formula & symmetry & method & result \\
\hline
orthorhombic Ge2SnSiO8 & #44 & PBEsol & mean distance from Sn to its 6 nearest neighbours 2.020 Å \\
Cd8MgSnS2Te4Se4 & P2/m & r²SCAN & mean distance from Sn to its 6 nearest neighbours 2.954 Å; mean distance from Mg to its 6 nearest neighbours 2.872 Å \\
orthorhombic SnPb2Mg2Se2Te3 & #44 & HSE06 & mean distance from Sn to its 6 nearest neighbours 3.100 Å \\
orthorhombic ordered Sn0.25Ge0.75Te & #38 & r2SCAN+rVV10 & mean distance from Sn to its 6 nearest neighbours 3.057 Å \\